## SnNi4La2Sb3 in P-4m2
r2SCAN meta-GGA results
ħω_p: 3.97 eV
rms band velocity at the Fermi level: 4.78 ×10⁵ m/s
product of electrical resistivity ρ and carrier mean free path λ: 15.7 ×10⁻¹⁶ Ω m²
minimum plasma frequency: 3.19 eV
Drude plasma energy (maximum over directions): 4.30 eV
product of bulk resistivity and mean free path (ρ0λ) along the optimal axis: 13.4 ×10⁻¹⁶ Ω m²

## Ta2NiRu5B2 in P4/mbm, 99Ru Mössbauer spectrum
r2SCAN meta-GGA results
mean isomer shift δ with respect to metallic ruthenium: -0.13 mm/s

## In3ZnPt4Ba2 in P-4m2
r2SCAN meta-GGA results
magnitude of CQ(Zn): 11.2 MHz
position of the highest-frequency peak in the zinc NQR spectrum: 3.36 MHz

## CoZnTe3O8 in C2
r2SCAN+U results
mean Bader basin volume V_Bader of Zn: 9.3 Å^3
mean Bader basin volume V_Bader of Co: 9.7 Å^3
mean Bader basin volume V_Bader of Te: 19.9 Å^3
mean Bader basin volume V_Bader of O: 14.1 Å^3